Simulation summary

1. non-crystalline In–Ga–Zn oxide with [In]:[Ga]:[Zn] = 2:1:1, Zn atom (bonded to 4 O; 3.98 Å from the defect) at an O vacancy (charge +2; the missing O was bonded to 1 In, 1 Ga and 2 Zn; nearest metals Zn at 1.9 Å, In at 2.4 Å, Zn at 2.8 Å, Ga at 2.8 Å and Ga at 3.6 Å): LAK on r2SCAN geometries (remark: such values missed their lab check; a learned potential made the glass; includes a lasting rearrangement of the glass) ⁶⁷Zn quadrupolar coupling constant C_Q 13.1 MHz
2. non-crystalline In–Ga–Zn oxide with [In]:[Ga]:[Zn] = 5:1:6, Zn atom (bonded to 5 O; 3.89 Å from the defect) at an O vacancy holding one H (charge -1; as H on metal; the missing O was bonded to 4 In; nearest metals In at 1.7 Å, In at 2.2 Å, In at 2.3 Å, In at 2.6 Å and In at 3.7 Å): HSE06 on r2SCAN geometries (remark: such values missed their lab check; a learned potential made the glass; it may ionize in a larger cell; metals trap two of the electrons, and in HSE06 such forms are almost never as stable as charge +1) ⁶⁷Zn quadrupolar coupling constant C_Q -8.4 MHz